DFT results

The etch step (*Si)Si(OH)3 + H2O(g) + NH3(g) → *SiH + NH3(g) + Si(OH)4(g) (H2O breaking the last Si-Si back bond, with NH3 as the proton's relay; once the site has reacted with 2 H2O) on Si(111) surface with each topmost Si atom bonded to one H atom (1.15 nm² slab model) was studied in HSE06-D3(BJ)//r²SCAN+rVV10 (remark: r2SCAN+rVV10 missed its lab check on barriers; a higher saddle may lie on the way; may include the relief of strain in an etched pit), where its transition-state energy relative to the adsorbed products equals 1.71 eV.
Within HSE06 hybrid DFT, a regular Si-Si bond near the interface of SiO2 on relaxed Si0.25Ge0.75(001) (0.7 Å into the Si0.25Ge0.75 from interface 2, total charge +1, reaction: Si-H-Si → Si-Si + H on a nearby anion) (remark: one path at one site in one model; the products have a lower arrangement; not checked against measurements) is found to have a barrier height for the reverse reaction of 1.39 eV and a total-energy change from initial to final state of 0.47 eV.
defect-free O site near the all-amorphous interface of Al₂O₃ on InGa₃Zn₂O₈ (0.7 Å into the amorphous Al2O3 from interface 1, total charge +1, reaction: O-H → H on another O, sought towards the channel's middle) was studied in r2SCAN meta-GGA (remark: one path at one site in one model; not checked against measurements), where its barrier height for the reverse reaction equals 1.49 eV.
Within rev-vdW-DF2//r²SCAN+rVV10, the etch step (*C)SiH3 + H(g) → *C• + SiH4(g) (H• breaking the last Si-C back bond, from the Si side; once the site has reacted with 2 H2) on 4H-SiC(0001) with a monolayer of H (one on each outermost Si atom) (0.98 nm² slab model) (remark: r2SCAN+rVV10 missed its lab check on barriers; a lower path may exist; may include the relief of strain in an etched pit; on the hexagonally stacked one of this polytype's two terraces; other bonds change too; semilocal DFT tends to lower or remove radicals' barriers) is found to have a reverse activation barrier measured from an intermediate state of 2.27 eV.
The etch step *AlCl + *OH + HF(g) + HF(g) → *AlCl-F + HF(g) + H2O(g) (HF turning OH into H2O, with a second HF as the proton's relay) on chlorinated (0001) face of α-phase Al₂O₃ with surface densities of 5.1 nm⁻² for terminal Cl and 5.1 nm⁻² for μ-OH (1.37 nm² slab model) was studied in rev-vdW-DF2//r²SCAN+rVV10 (remark: not checked against measurements; the product is barely a minimum), where its transition-state energy relative to the adsorbed products equals 0.02 eV.
Within r²SCAN+rVV10, a Si DB with three O nearest neighbours near the interface of SiO₂/4H-SiC, polar faces (4.6 Å into the amorphous SiO2 from interface 1, the Si face, (0001), of 4H-SiC against SiO2, total charge 0, reaction: Si-H + HCl → Si-Cl + H2) (remark: one path at one site in one model; the products have a lower arrangement; not checked against measurements) is found to have a barrier height for the reverse reaction of 2.30 eV and a total-energy change from initial to final state of -0.77 eV.
Within r2SCAN meta-GGA, V_O defect in the interface region of a-Al₂O₃ on a-In₃GaZn₂O₈ (6.7 Å into the amorphous In3GaZn2O8 from interface 2, total charge 0, reaction: the O vacancy + H2 → 2 H on its cations) (remark: one path at one site in one model; an end point may not be fully relaxed; more than one step, with one saddle converged; not checked against measurements) is found to have a barrier height for the reverse reaction of 0.74 eV.
a regular Si-Si bond near the interface of SiO2 on Si0.5Ge0.5(001) strained to Si (1.6 Å into the Si0.5Ge0.5 from interface 1, total charge 0, reaction: Si-Si + H2 → Si-H + H-Si) was studied in r²SCAN+rVV10 (remark: one path at one site in one model; not checked against measurements), where its barrier height for the reverse reaction equals 1.54 eV.
Within RPBE//r²SCAN+rVV10, the etch step *OH + *OH → *O + H2O(g) (H2O forming from OH and a neighbouring OH; once the site has reacted with 2 HBr) on HfO₂(001) (monoclinic phase, bare surface) (A = 1.06 nm² per surface cell) (remark: not checked against measurements; the initial surface may have a lower form; the product is barely a minimum; the surface is metastable, as it has a lower form) is found to have an E_TS − E_products(ads) of 0.02 eV.
a regular As-As bond near the interface of Al2O3 on As-terminated In0.5Ga0.5As(001) (1.2 Å into the In0.5Ga0.5As from interface 1, the upper As-terminated (001) face of In0.5Ga0.5As against Al2O3, total charge 0, reaction: among the atoms of As-As + HF, a step that breaks As-As, Al-O and F-H and forms As-As, As-H, Al-F and Al-F) was studied in RPBE (remark: one path at one site in one model; a more direct path may be much lower; an end point may not be fully relaxed; not checked against measurements), where its barrier height for the reverse reaction equals 1.50 eV.
Within HISS, a Si dangling bond (backed by three Si) near the interface of Al2O3 on Si(001) (0.9 Å into the Si from interface 1, the upper (001) face of Si against Al2O3, total charge +1, reaction: Si-H + H in a bond of the channel → bare Si + H2) (remark: one path at one site in one model; an end point may not be fully relaxed; more than one step, with one saddle converged; the path dips below its end; the same calculation in HSE06 missed its lab check) is found to have a barrier height for the reverse reaction of 0.03 eV.
Within HISS, vacant N site near the boundary between Al₂O₃ and GaN(0001) (4.1 Å into the GaN from interface 1, the Ga face, (0001), of GaN against Al2O3, total charge +2, reaction: H in the N vacancy → the vacancy + H on a nearby anion) (remark: one path at one site in one model; the products have a lower arrangement; not checked against measurements) is found to have a barrier height for the reverse reaction of 1.13 eV and a total-energy change from initial to final state of 1.47 eV.
The reaction O-Hf(NEtMe)3* + H2Se → O-Hf(NEtMe)2(SeH)* + HNEtMe (co-reactant's ligand exchange; following O-H* + Hf(NEtMe)4 → O-Hf(NEtMe)3* + HNEtMe; the grafted Hf is bonded to one O and one OH of the surface) on hydroxylated (101) surface of α-cristobalite SiO₂, 4.9 OH nm⁻², all single silanols (lateral cell area of 1.63 nm²) was studied in ωB97M-V//r²SCAN+rVV10 (remark: r2SCAN+rVV10 missed its lab check on barriers; a lower path may exist; other bonds change too), where its barrier for the back reaction of the adsorbed products equals 1.05 eV.
The reaction SiH2Cl* + H* → SiH2* + HCl(g) (elimination from an adsorbed fragment; the group's Cl leaves with the other site's H) at neighbouring atoms of two dimers in one row (Ge-SiH2Cl and Ge-H) on otherwise hydrogen-terminated Ge(001) 2x1 surface (lateral cell area of 2.56 nm²) was studied in HSE06-D3(BJ)//r²SCAN+rVV10 with a ωB97M-V cluster correction (remark: not checked against measurements; the path's product lies well above the lowest), where its barrier for the back reaction of the adsorbed products equals 0.08 eV and its overall reaction barrier, maximum energy rise from any state to a subsequent state, including product desorption equals 3.14 eV.
The etch step *CoCl + *Cl → CoCl2(g) (the Co is an adatom, and takes Cl from the terrace) on Co(0001) with 7.1 Cl per nm² on its terrace (0.84 nm² cell) was studied in rev-vdW-DF2//r²SCAN+rVV10 (remark: not checked against measurements; the product is barely a minimum), where its E_TS − E_products(ads) equals 0.00 eV.
a Si dangling bond (backed by two Si and one O) near the interface of HfO2 on Si(001) (0.4 Å into the Si from interface 1, the upper (001) face of Si against HfO2, total charge 0, reaction: Si-H → bare Si + H on a nearby anion) was studied in HISS (remark: one path at one site in one model; the products have a lower arrangement; the same calculation in HSE06 missed its lab check), where its barrier height for the reverse reaction equals 0.24 eV and its total-energy change from initial to final state equals 1.73 eV.